HSE06+D3(BJ) run on TiMo3Se8 in P-6m2, neutral H interstitial, 36-atom cell finished: density of states N(E) averaged over approximately EF ± 0.4 eV = 0.166 states/eV per atom
HSE06 run on Ca2IrO4 in Cmmm, neutral O vacancy (4-fold site), 28-atom cell finished: density of states N(E) averaged over approximately EF ± 0.4 eV = 0.224 states/eV per atom
vdW-DF-cx run on (100)-oriented BaPdSn3 surface in No. 107, slab thickness = 7.3 Å finished: work function Φ = 3.44 eV
r2SCAN run on HfNbTi3C5 in No. 107, Zr at the Hf position, 1 of 5 replaced finished: substitution energy E_sub = 0.31 eV
optB88-vdW run on Ir3Te8 in No. 148, I at the Te position (4-fold site), 1 of 32 replaced (remark: doubtful: it includes the strain energy of another functional's geometry) finished: substitution energy E_sub = 0.60 eV
PBEsol run on Hf5Mn4Fe in No. 123 finished: lowest zone-center optical phonon frequency (negative if imaginary) = 43.33 cm^-1
PBEsol run on HfTa5W6 in No. 12, neutral missing W atom (14-fold site), 24-atom supercell finished: density of states N(E) averaged over approximately EF ± 0.4 eV = 0.951 states/eV per atom
WC run on Ti5CrSi2 in No. 115 (remark: doubtful: it includes the strain energy of another functional's geometry) finished: formation energy referenced to the Pm-3n phases of Ti3Si and Cr3Si = 36.08 meV atom⁻¹